Calculations on a zinc substitutional neighboring the hydrogen interstitial in elemental silicon (Si) (charge -1, Cs symmetry, local vibrational mode: the highest of 2, mainly a stretch of Si-H) with RPBE at r2SCAN's lattice (remark: rough, as the stretch pulls hard on its neighbours) yield a harmonic vibrational frequency (64-site supercell, single k-point) of 1997 cm^-1.
Calculations on the nitrogen interstitial in bixbyite diindium trioxide (charge +3, C2 symmetry, local vibrational mode: the 2nd highest of 3, an asymmetric O-N-O stretch) with RPBE at r2SCAN's lattice (remark: its lab check passed, but had no case like this) yield a harmonic vibrational frequency of 1171 cm^-1.
With GGA-PBEsol, we obtain for the band of the bend of OH bonded to two Al (the highest in wavenumber of 3 such; 3 modes per cell) at the reacting site before the step O-H* + SiMe3(NMe2) → O-SiMe3* + HNMe2 on hydroxylated α-Al2O3(0001) slab bearing 15.3 bridging OH per square nanometer of surface (1.4 nm² cell) (remark: such values missed their lab check in r2SCAN+rVV10) a harmonic vibrational frequency (intensity-weighted average) of 899 cm^-1.
Calculations on the band of the antisymmetric N-C stretch of CH3 bonded to N (mixed with the skeletal bend at Si bonded to C, two N and O; rock of CH3 bonded to N; one mode per cell) at the reacting site after the step O-H* + SiMe2(NMe2)2 → O-SiMe(NMe2)2* + CH4 on amorphous SiO2 with 4.1 OH/nm² (1.5 nm² cell) with rev-vdW-DF2 (remark: such values missed their lab check in r2SCAN+rVV10; one small patch, and a learned potential made the glass; the product may have lower forms) yield a harmonic frequency of 1173 cm^-1.
Calculations on the band of the symmetric C-H stretch of CH3 bonded to C (one mode per cell) at the reacting site after the step O-H* + ZnEt2 → O-ZnEt* + C2H6 on HfO2(-111) (monoclinic, hydroxylated, terminal OH 2.3/nm², bridging OH 2.3/nm²) (1.3 nm² cell) with r2SCAN+rVV10 (remark: such values missed their lab check in r2SCAN+rVV10; the product may have lower forms) yield a harmonic frequency of 2974 cm^-1, a fundamental frequency in the Morse oscillator model of 2841 cm^-1 and a harmonic frequency ω of the deuterated analog (D for H) of 2137 cm^-1.
Calculations on the band of the bend of NH bonded to two Si (the lower in wavenumber of 2 such; one mode per cell) on amorphous Si3N4 with 4.3 F and 4.3 NH per nm² (1.2 nm² cell) with rev-vdW-DF2 (remark: such values missed their lab check in r2SCAN+rVV10; one small patch, and a learned potential made the glass) yield a harmonic frequency of 1000 cm^-1.
With r²SCAN, we obtain for gallium substituting for silicon neighboring the hydrogen interstitial in 4H-carborundum (space group P6_3mc) (4H polytype, charge 0, C1 symmetry, local vibrational mode: the highest of 3, mainly a stretch of C-H) (remark: rough, as the stretch pulls hard on its neighbours) a harmonic vibrational frequency of 2958 cm^-1, a harmonic wavenumber with deuterium substituted for the hydrogen atom of the defect of 2163 cm^-1 and a harmonic frequency with ¹³C replacing one ¹²C atom 1.10 Å from the defect's H of 2951 cm^-1.
Calculations on calcium substituting for gallium neighboring the hydrogen interstitial in gallium mononitride (GaN) (charge 0, Cs symmetry, local vibrational mode: the 2nd highest of 4, a bend or wag of H across its bond to N) with HSE06 at r2SCAN's lattice yield a harmonic vibrational frequency of 1084 cm^-1.
Calculations on carbon substituting for oxygen neighboring the hydrogen interstitial in beta-gallium sesquioxide (charge +1, at a 3-fold site of O, C1 symmetry, local vibrational mode: the 3rd highest of 4, a bend or wag of H across its bond to O) with HSE06 at r2SCAN's lattice yield a harmonic vibrational frequency (80-site supercell, single k-point) of 1336 cm^-1.
Calculations on the band of the bend of NH bonded to three Al (the higher in wavenumber of 2 such; 2 modes per cell) at the reacting site before the step N-H* + SiMe3(NMe2) → N-SiMe3* + HNMe2 on AlN(10-10) passivated with one NH2 group on every outermost Al and one H atom on every outermost N (0.9 nm² cell) with r2SCAN+rVV10 yield a harmonic vibrational frequency (intensity-weighted average) of 982 cm^-1 and a harmonic frequency ω of the deuterated analog (D for H) of 756 cm^-1.
With GGA-PBEsol, we obtain for the band of the skeletal bend at Mo bonded to Cl and four O (mixed with the Zn-O stretch of OH bonded to Mo and Zn; the lower in wavenumber of 2 such; one mode per cell) at the reacting site after the step O-H* + MoO2Cl2 → O-MoO2Cl* + HCl on hydroxylated wurtzite ZnO(0001) (5.6 bridging OH/nm²) (1.1 nm² cell) (remark: such values missed their lab check in r2SCAN+rVV10; the slab has an unscreened polarization field; the product may have lower forms) a harmonic frequency of 347 cm^-1.
Calculations on the band of the Ge-H stretch of GeH bonded to three Ge (3 modes per cell) at the reacting site before the step Ge-H* + MoO2Cl2 → Ge-MoO2Cl* + HCl on H/Ge(100)-(2×1) at 1 ML coverage (one H on each dimerized Ge) (1.3 nm² cell) with rev-vdW-DF2 yield a harmonic vibrational frequency (intensity-weighted average) of 1966 cm^-1.
Calculations on the nitrogen interstitial in baddeleyite (zirconium(IV) oxide) (charge +1, C1 symmetry, local vibrational mode: the only one) with PBEsol at r2SCAN's lattice (remark: its lab check passed, but had no case like this) yield a harmonic vibrational frequency of 879 cm^-1.